DFT results

Compound & Symmetry & Case & experimental value & Theory & Remark & Result \\
\hline
Br1 Ca2 Sb1 & P$\bar{6}$m2 & (11$\bar{2}$0) surface plane, slab thickness = 5.3 Å & - & GGA-PBEsol & - & electron affinity χ 2.77 eV \\
Ge1 O4 Si1 & Cmmm & (010) surface plane, slab thickness = 15.3 Å & - & PET-MAD-S 1.6 (machine-learned potential) & - & surface formation energy 1.26 J/m2 \\
fcc cobalt & - & (110) surface plane, slab thickness = 4.9 Å & - & GGA-PBEsol & - & mean nearest-neighbor separation 2.363 Å; slab thickness d between the centres of the outermost atoms 3.414 Å; shortest interatomic distance 2.363 Å \\
ZrO$_2$ (zirconium dioxide) & P4$_2$/nmc & (100) surface plane, slab thickness = 3.6 Å & ZrO2 (tetragonal, P42/nmc): mean surface energy 0.9 J/m² (powder, nanostructure, surface enthalpy, nanocrystalline, area from XRD crystallite size, oxide melt solution calorimetry) & MACE-MPA-0 (machine-learned potential) & - & surface formation energy 0.82 J/m2 \\
layered hexagonal aluminum nitride & - & (11$\bar{2}$0) surface plane, slab thickness = 5.0 Å & - & GGA-PBE & - & mean nearest-neighbor separation 1.884 Å; slab thickness d between the centres of the outermost atoms 3.382 Å; shortest interatomic distance 1.876 Å \\
Rh1 Ru2 & Cmcm & (001) surface plane, slab thickness = 4.3 Å & - & optB88-vdW & - & mean density of states in a window of roughly ±0.2 eV centred on E$_F$ 1.433 states/eV per atom \\
As1 Cu2 & P4/nmm & (001) surface plane, slab thickness = 17.8 Å & - & PBE+D3(BJ) & - & mean density of states in a window of roughly ±0.2 eV centred on E$_F$ 0.410 states/eV per atom \\
Br2 Cl1 La1 & Pm & - & - & GGA-PBE & - & ΔE$_f$ -2.23 eV per atom \\
C1 Hf1 N1 Nb1 & R3m & point defect Zr$_\text{Nb}$, 1 of 7 replaced & - & GGA-PBEsol & - & substitution energy E$_{sub}$ -0.98 eV \\
Al2 Co1 Ir1 & P4/mmm & (110) surface plane, slab thickness = 6.2 Å & - & GGA-PBE & doubtful & work function 4.96 eV \\
K$_2$PtF$_6$ (potassium hexafluoroplatinate(IV)) & P$\bar{3}$m1 & point defect O$_\text{F}$, 5.56% O doping & - & HSE06@PBE & - & computed highest occupied to lowest unoccupied eigenvalue gap 2.460 eV; total magnetic moment per cell 1 μB; largest on-site spin moment 0.386 μB \\
In3 Ni1 Pd1 & P3m1 & - & - & PET-OMat-S (machine-learned potential) & - & atomic volume 19.5 Å³/atom \\